Calculated properties

TiRuIrAl (P4mm, no. 99) was studied in PET-OMat-S+D3(BJ) (machine-learned potential), where its mean atomic volume equals 14 A^3/atom.